DFT results

4H-silicon carbide, fluorine-aluminum pair (F<sub>i</sub>–Al<sub>Si</sub>) by r2SCAN meta-GGA → binding energy of the complex (Al<sub>Si</sub><sup>1-</sup> + F<sub>i</sub><sup>1+</sup> ⇌ (Al<sub>Si</sub>-F<sub>i</sub>)<sup>0</sup>, energy cost of separating the pair) 1.26 eV, binding energy of the complex (Al<sub>Si</sub><sup>1-</sup> + F<sub>i</sub><sup>1-</sup> ⇌ (Al<sub>Si</sub>-F<sub>i</sub>)<sup>2-</sup>, energy cost of separating the pair) -0.12 eV
chalcopyrite BeSiN2 in I-42d, Al on Be's site by HSE06 hybrid DFT → donor level (0/1+) above E<sub>v</sub> 4.80 eV, donor ionization energy (0/1+) 0.07 eV
Rh2CoSb in I4/mmm, (101) surface, ending in Sb over Rh by r2SCAN meta-GGA → work function φ 4.53 eV
K<sub>2</sub>CdSe<sub>2</sub>O<sub>6</sub> in R-3m, No. 166, fluorine-for-oxygen substitution (F<sub>O</sub>) by r2SCAN with HSE06 band edges → E<sub>ZPL</sub> (electron capture, initial charge +1) 3.01 eV, reorganization energy for electron capture by the q = +1 defect 1.96 eV, average phonon energy for electron capture in charge state +1 55 meV, Huang–Rhys factor (lower bound) for electron capture in the +1 charge state 35.6, classical CC-diagram barrier to nonradiative electron trapping by a defect of charge +1 0.14 eV, emission peak energy for radiative electron capture in charge state +1 1.05 eV